Computed values

With Meep, on PBEsol, we obtain for Au<sub>2</sub>PaSn in Fm-3m (gap: HSE06) a mask's best-focus shift between two pitches of 8.4 nm and a contrast of the reticle's dense line/space pattern of 93.3 %. With Meep, on r²SCAN, we obtain for Al<sub>2</sub>AsBi<sub>3</sub>GaIn in Cm (gap: HSE06) a mask's best-focus shift between two pitches of 15.0 nm and a contrast of the reticle's dense line/space pattern of 92.8 %. Calculations on Mn2BeB in Amm2 (gap: HSE06) with an index that was given by hand (remark: with an index that was given by hand) yield a mask's best-focus shift between two pitches of 5.7 nm, an absorber thickness for OD = 3 at λ = 193 nm of 51 nm, a contrast of the reticle's dense line/space pattern of 97.1 %, a film RI at 193 nm of 2.20 and an optical constant k of the film at 193 nm of 2.04. Calculations on CdGa4Bi4S in R3m (gap: HSE06) with an index that was given by hand (remark: with an index that was given by hand) yield a mask's best-focus shift between two pitches of 6.3 nm, an absorber thickness for OD = 3 at λ = 193 nm of 51 nm, a contrast of the reticle's dense line/space pattern of 94.7 %, a film RI at 193 nm of 1.80 and an optical constant k of the film at 193 nm of 2.10. With an index that was given by hand, we obtain for B<sub>2</sub>Hf<sub>2</sub>In in P-6m2 (gap: HSE06) (remark: with an index that was given by hand) a mask's best-focus shift between two pitches of 13.3 nm, an absorber thickness for OD = 3 at λ = 193 nm of 59 nm, a contrast of the reticle's dense line/space pattern of 92.9 %, a film RI at 193 nm of 1.02 and an optical constant k of the film at 193 nm of 1.92. Calculations on Bi<sub>2</sub>Hf<sub>4</sub>NbPt in I4/mcm (gap: HSE06) with Meep, on r²SCAN yield a mask's best-focus shift between two pitches of 6.6 nm and a contrast of the reticle's dense line/space pattern of 94.1 %. With Meep, on PBEsol, we obtain for AlSb<sub>2</sub>Ta<sub>5</sub> in I4/mcm (gap: HSE06) a mask's best-focus shift between two pitches of 4.8 nm and a contrast of the reticle's dense line/space pattern of 95.7 %. Calculations on TaRe2B in Cmcm (gap: HSE06) with Meep, on r²SCAN yield a mask's best-focus shift between two pitches of 7.4 nm and a contrast of the reticle's dense line/space pattern of 92.7 %. With Meep, on r²SCAN+rVV10 with the gap of HSE06, we obtain for Pt<sub>2</sub>Se<sub>4</sub>Th in I4<sub>1</sub>/a (gap: HSE06) a mask's best-focus shift between two pitches of 5.1 nm and a contrast of the reticle's dense line/space pattern of 97.1 %. Calculations on Ba3GaN3HF in P-1 (gap: HSE06) with Meep, on r²SCAN with the gap of HSE06 yield a mask's best-focus shift between two pitches of 8.8 nm and a contrast of the reticle's dense line/space pattern of 99.9 %. Calculations on Zr5Si3O in P63/mcm (gap: HSE06) with an index that was given by hand (remark: with an index that was given by hand) yield a mask's best-focus shift between two pitches of 11.8 nm, an absorber thickness for OD = 3 at λ = 193 nm of 46 nm, a contrast of the reticle's dense line/space pattern of 91.9 %, a film RI at 193 nm of 1.19 and an optical constant k of the film at 193 nm of 2.38. With Meep, on PBEsol, we obtain for AsLaO in Cmcm (gap: HSE06) a mask's best-focus shift between two pitches of 6.6 nm and a contrast of the reticle's dense line/space pattern of 96.3 %. With Meep, on PBEsol, we obtain for Nb2IrAl3 in P63/mmc (gap: HSE06) a mask's best-focus shift between two pitches of 6.4 nm and a contrast of the reticle's dense line/space pattern of 95.7 %. Calculations on FeN<sub>2</sub>W in P6<sub>3</sub>/mmc (gap: HSE06) with an index that was given by hand (remark: with an index that was given by hand) yield a mask's best-focus shift between two pitches of 7.9 nm, an absorber thickness for OD = 3 at λ = 193 nm of 50 nm, a contrast of the reticle's dense line/space pattern of 93.8 %, a film RI at 193 nm of 1.60 and an optical constant k of the film at 193 nm of 2.15. Calculations on Ga<sub>3</sub>La<sub>2</sub>O<sub>10</sub>Pd<sub>11</sub>Th<sub>4</sub> in Cmcm (gap: HSE06) with Meep, on r²SCAN yield a mask's best-focus shift between two pitches of 10.4 nm and a contrast of the reticle's dense line/space pattern of 100 %. Calculations on Cl<sub>2</sub>Li<sub>2</sub>Se<sub>2</sub>Sn in R-3m (gap: HSE06) with Meep, on r²SCAN with the gap of HSE06 yield a mask's best-focus shift between two pitches of 7.3 nm and a contrast of the reticle's dense line/space pattern of 99.7 %.